With DFT-r2SCAN, we obtain for Nb<sub>3</sub>Mo<sub>2</sub>Rh [Cmmm, orthorhombic] a Nb–Mo nearest-neighbor distance of 2.74 Å and a Nb–Rh nearest-neighbor distance of 2.79 Å. With r2SCAN+rVV10 shifted to the HSE06 gap, we obtain for LiAl2(OH)6Br [P63/mcm] a static refractive index n(0) of 1.57, an electronic part of the relative permittivity (ε<sub>el</sub>) of 2.47, a real part of the complex refractive index at 589 nm of 1.59, a long-wavelength Δn of 0.056, a birefringence Δn at 589 nm of 0.057 and a V-number of 53. With r2SCAN shifted to the HSE06 gap, we obtain for LaAl<sub>3</sub>H<sub>12</sub> [R-3m, rhombohedral] a static refractive index n(0) of 1.82, an electronic part of the relative permittivity (ε<sub>el</sub>) of 3.31, a real part of the complex refractive index at 589 nm of 1.87, a long-wavelength Δn of 0.019, a birefringence Δn at 589 nm of 0.021 and a V-number of 26. Calculations on La<sub>2</sub>CuAu<sub>3</sub>Zn<sub>4</sub> [P-4m2, tetragonal] with DFT-r2SCAN yield a partial DOS of La 5d states at E<sub>F</sub> per eV and La atom of 1.54, a partial DOS of La 4f states at E<sub>F</sub> per eV and La atom of 0.17, a partial DOS of Cu 3d states at E<sub>F</sub> per eV and Cu atom of 0.10, a partial DOS of Au 5d states at E<sub>F</sub> per eV and Au atom of 0.074 and a partial DOS of Zn 3d states at E<sub>F</sub> per eV and Zn atom of 0.010.